Simulation summary

Formula	System	Method	Result
gaseous BiBr⁺	doublet, cation of: bismuth monobromide	ωB97X-D3(BJ)	Bi–Br separation 2.443 angstrom
gaseous BiBr2⁺	singlet, cation of: bismuth dibromide	ωB97X-D3(BJ)	r(Bi-Br) (center to ligand) 2.463 angstrom; ∠Br–Bi–Br 99 °
gaseous BiBr3	-	PBE0-D3(BJ)	coordination bond length Bi-Br, central atom to ligand 2.577 angstrom; intrinsic atomic orbital partial charge on the central bismuth 0.95 e; q(Bi) of the central atom from Bader analysis 1.35 e